Within HSE06, a C dangling bond (backed by three C, a C on a Si site of the top layer) with B in place of the C near the interface of SiO2 on the polar faces of 4H-SiC (model 4) (1.1 Å into the 4H-SiC from interface 1, the Si face, (0001), of 4H-SiC against SiO2) (remark: one site in one model; shallow levels aren't counted) is found to have an equilibrium defect charge for any Fermi-level position in the band gap of 4H-SiC of 0.00 e. Within r2SCAN, interstitial O near the interface of Al2O3 on 4H-SiC(0001) (4.6 Å into the amorphous Al2O3 from interface 2, the C face, (000-1), of 4H-SiC against Al2O3, bonded to 3 Al at charge -2) (remark: one site in one model; shallow levels aren't counted) is found to have an equilibrium defect charge for any Fermi-level position in the band gap of 4H-SiC of -2 e.